First-principles data

InNi2Sb (100) surface (Pmn2_1), 3.8 Å thick film
functional: GGA-PBE
mean nearest-neighbour distance: 2.395 Å
extent of the slab's atomic coordinates along the surface normal: 3.287 Å
separation of the closest pair of atoms: 2.294 Å

Pd2LaSb2 (100) surface (P4/nmm), 4.7 Å thick film
functional: GGA-PBE
mean nearest-neighbour distance: 2.751 Å
extent of the slab's atomic coordinates along the surface normal: 3.124 Å
separation of the closest pair of atoms: 2.701 Å

Si5CGe4 (11-20) surface (R3m), 7.5 Å thick film
functional: GGA-PBEsol
mean nearest-neighbour distance: 2.226 Å
extent of the slab's atomic coordinates along the surface normal: 6.997 Å
separation of the closest pair of atoms: 1.803 Å

Mo2W5 (001) surface (C2/m), 5.3 Å thick film
functional: GGA-PBE
mean nearest-neighbour distance: 2.584 Å
extent of the slab's atomic coordinates along the surface normal: 4.214 Å
separation of the closest pair of atoms: 2.571 Å

rocksalt CrN (110) surface, 8.6 Å thick film
functional: GGA-PBEsol
remark: not the ground state; doubtful
mean nearest-neighbour distance: 1.902 Å
extent of the slab's atomic coordinates along the surface normal: 7.285 Å
separation of the closest pair of atoms: 1.862 Å

SiO2, (010)-oriented slab, thickness ~9 Å, S replacing the outermost O atoms
functional: GGA-PBE
mean nearest-neighbour distance: 1.629 Å
thickness d from the bottommost to the topmost atom: 8.663 Å
minimum distance d_min from a substitution site to any atom in the rest of the slab: 1.974 Å

α-AgF2 (Pbca), sheet, 4 layers
functional: r2SCAN+D3(BJ)
mean nearest-neighbour distance: 2.074 Å
thickness d from the bottommost to the topmost atom: 9.936 Å
average interlayer distance d: 2.850 Å

FeSe (10-10) surface (P6_3/mmc), 9.7 Å thick film
functional: GGA-PBEsol
mean nearest-neighbour distance: 2.444 Å
extent of the slab's atomic coordinates along the surface normal: 8.619 Å
separation of the closest pair of atoms: 2.403 Å

Nb3Sn (Pm-3m), (111) surface, 4.8 Å film
functional: GGA-PBEsol
mean nearest-neighbour distance: 2.748 Å
extent of the slab's atomic coordinates along the surface normal: 3.233 Å
separation of the closest pair of atoms: 2.661 Å

MnPt3, (111) film, about 9 Å thick, with Mo for the outermost Mn
functional: GGA-PBEsol
mean nearest-neighbour distance: 2.658 Å
thickness d from the bottommost to the topmost atom: 6.825 Å
minimum distance d_min from a substitution site to any atom in the rest of the slab: 2.624 Å

GeSb2Se2Te2 (R3m), atomically thin sheet, 1 monolayer
functional: rev-vdW-DF2
mean nearest-neighbour distance: 2.868 Å
thickness d from the bottommost to the topmost atom: 10.77 Å
lattice parameter a: 4.123 Å

ordered NbWS2Te0.5Se1.5, atomically thin sheet
functional: GGA-PBEsol
mean nearest-neighbour distance: 2.467 Å
thickness d from the bottommost to the topmost atom: 3.514 Å
lattice parameter a: 6.624 Å
lattice parameter b: 11.50 Å
mean Se–neighbor distance (3 nearest neighbors): 2.561 Å
mean Te–neighbor distance (3 nearest neighbors): 2.751 Å

Sn2CuAu (11-20) surface (P-3m1), 4.2 Å thick film
functional: GGA-PBEsol
mean nearest-neighbour distance: 2.605 Å
extent of the slab's atomic coordinates along the surface normal: 2.276 Å
separation of the closest pair of atoms: 2.598 Å

MnP-type PdSi (010) surface (Pnma), 6.9 Å thick film
functional: GGA-PBEsol
mean nearest-neighbour distance: 2.374 Å
extent of the slab's atomic coordinates along the surface normal: 4.941 Å
separation of the closest pair of atoms: 2.348 Å

ZnBeO2 (110) surface (I-42d), 6.0 Å thick film
functional: GGA-PBEsol
mean nearest-neighbour distance: 1.662 Å
extent of the slab's atomic coordinates along the surface normal: 4.843 Å
separation of the closest pair of atoms: 1.533 Å

Mn2BaP2, (101)-oriented slab, thickness ~11 Å, Sb replacing the outermost P atoms
functional: GGA-PBEsol
mean nearest-neighbour distance: 2.464 Å
thickness d from the bottommost to the topmost atom: 10.65 Å
minimum distance d_min from a substitution site to any atom in the rest of the slab: 2.505 Å

PdPtSi2 (010) surface (Pmc2_1), 12.2 Å thick film
functional: GGA-PBE
mean nearest-neighbour distance: 2.416 Å
extent of the slab's atomic coordinates along the surface normal: 10.94 Å
separation of the closest pair of atoms: 2.382 Å

AlCaSi, (11-20)-oriented slab, thickness t ≈ 10 Å (ordered-cell indices), Cd substitution at the outermost Ca sites
functional: GGA-PBEsol
mean nearest-neighbour distance: 2.632 Å
thickness d from the bottommost to the topmost atom: 8.714 Å
minimum distance d_min from a substitution site to any atom in the rest of the slab: 2.683 Å

ScGaN2 (R-3m), (10-10) surface, 4.5 Å film
functional: GGA-PBEsol
mean nearest-neighbour distance: 1.930 Å
extent of the slab's atomic coordinates along the surface normal: 4.410 Å
separation of the closest pair of atoms: 1.753 Å

CuAl, (11-20)-oriented slab, around 8 Å thick, {110} surface in the parent cubic setting, substitutional Rh on the outermost Cu sites
functional: GGA-PBEsol
mean nearest-neighbour distance: 2.520 Å
thickness d from the bottommost to the topmost atom: 7.036 Å
minimum distance d_min from a substitution site to any atom in the rest of the slab: 2.433 Å

ordered Ge0.5Sn0.5O2 (010) surface (Cmmm), 10.0 Å thick film
functional: r²SCAN
mean nearest-neighbour distance: 1.930 Å
extent of the slab's atomic coordinates along the surface normal: 9.014 Å
separation of the closest pair of atoms: 1.844 Å

CuLaSrO4 (100) surface (I4mm), 9.5 Å thick film
functional: DFT-LDA
mean nearest-neighbour distance: 2.066 Å
extent of the slab's atomic coordinates along the surface normal: 8.051 Å
separation of the closest pair of atoms: 1.821 Å

B20 CoSi (001) surface (P2_13), 8.8 Å thick film
functional: GGA-PBEsol
mean nearest-neighbour distance: 2.295 Å
extent of the slab's atomic coordinates along the surface normal: 7.311 Å
separation of the closest pair of atoms: 2.271 Å

ZrSrO2 (11-20) surface (R3m), 7.3 Å thick film
functional: GGA-PBEsol
mean nearest-neighbour distance: 2.086 Å
extent of the slab's atomic coordinates along the surface normal: 5.689 Å
separation of the closest pair of atoms: 1.926 Å